First-principles data

Formula  Symmetry  Case  Functional  Remark  Result
VS₂/single-layer Bi₂Se₃  -  -  r²SCAN+rVV10  -  change of vacuum level on adding the sheet -0.187 eV
Li4MoBr6F  F-43m  -  r²SCAN+SOC  -  magnetic anisotropy constant -0.0028 MJ/m³; magnetic anisotropy energy -0.0054 meV per magnetic atom
Ag₂Zr(SeO₃)₂F₂  Cmce, #64  niobium at the zirconium position (NbZr)  r²SCAN with HSE06 band edges  further charges may be stable  transition level above valence band (+1/-1) 2.31 eV; transition level below conduction band (+1/-1) 1.45 eV
YAg₇F₁₂  P1̄, #2  -  r²SCAN shifted to the HSE06 gap  -  refractive index at 589 nm (at 45° from b) 1.73; refractive index at 589 nm (at 8° from a) 1.80; refractive index at 589 nm (at 45° from c) 2.83
BiO(IO3)  Pca21  Pb on Bi's site, in equilibrium with the phases into which the crystal would decompose  r²SCAN+rVV10 with HSE06 band edges  further charges may be stable  formation energy with Fermi level in mid gap 0.26 eV
C₂₄H₈O₆  P2₁/c, #14  -  r²SCAN+rVV10 shifted to the HSE06 gap  -  direct absorption at 589 nm 51 per μm
MgTi₂O₂(PO₄)₂  P2₁/c, #14  antisite titanium on the magnesium sublattice (TiMg), in the growth environment that most promotes this defect  r²SCAN with HSE06 band edges  further charges may be stable  formation energy with Fermi level in mid gap -1.60 eV
Y₂OCl₃  C2/m, #12  -  r²SCAN+rVV10 shifted to the HSE06 gap  -  direct absorption at 589 nm 18 per μm
Li2HgO2  I4/mmm  -  r2SCAN  -  quadrupole coupling size (Hg) 705 MHz; highest NQR line (Hg) 353 MHz
ZrRh₂Ir  P4/mmm, #123  -  r2SCAN  -  field gradient Vzz (Ir) -9.67 ×10²¹ V/m²; field gradient's asymmetry (Ir) 0.00; quadrupole coupling size (Ir) 191 MHz; highest NQR line (Ir) 95.4 MHz
Y₂O₂(CN₂)  P6₃/mmc, #194  p-type carriers  HSE06+SOC  -  Seebeck coefficient at 900 K (doping 1e+18 per cm³) 830 μV/K; Seebeck coefficient at 900 K (doping 1e+19 per cm³) 632 μV/K; Seebeck coefficient at 900 K (doping 1e+20 per cm³) 434 μV/K; Seebeck coefficient at 900 K (doping 1e+21 per cm³) 236 μV/K
Zr₄AuC₂Sb  P6̄m2, #187  -  r2SCAN  -  field gradient Vzz (Au) -30.8 ×10²¹ V/m²; field gradient's asymmetry (Au) 0.00; quadrupole coupling size (Au) 407 MHz; highest NQR line (Au) 203 MHz; field gradient Vzz (C) 0.02 ×10²¹ V/m²
quadruple perovskite NdCu₃Fe₄O₁₂  -  600 K  r²SCAN+U  -  lattice thermal conductivity 5.1 W/(m K); lattice thermal conductivity in 100 nm grains 3.6 W/(m K); lattice thermal diffusivity 1.3 mm²/s
CaTiN₂  Pmmn, #59  -  GW (G₀W₀@r²SCAN)  -  calculated least direct gap 1.83 eV
CsB₃O₅  P2₁2₁2₁, #19  300 K  r2SCAN  -  four phonon percent of heat carrying phonons scattering 5; tunnelling percent of conductivity 21
La₂Co₃NiP₄  P4̄m2, #115  -  r²SCAN+SOC  -  magnetic anisotropy constant -0.14 MJ/m³; magnetic anisotropy energy -0.13 meV per magnetic atom